| crystal | symmetry | case | theory | result |
|---|---|---|---|---|
| InSb2Se | - | sheet, two layers, turned 180°, Sb over Se | optB86b-vdW | density of states within about 0.2 eV of the Fermi level 0.418 states/eV per atom |
| Co2SiGe | Pm | SL with (m, n) = (4, 4) | SCAN+rVV10 | density of states within about 0.4 eV of the Fermi level 0.522 states/eV per atom |